Simulation summary

cubic Ca3Pb (Pm-3m, cubic), (110) plane strained biaxially by +2% / DFT (PBEsol) / total energy per atom referenced to zero strain: 5.160 meV per atom / average of the two in-plane principal stresses (tension taken as positive): 1.356 GPa
Mg2AgZn (Fm-3m) / rev-vdW-DF2 / volume: 18 Å³ per atom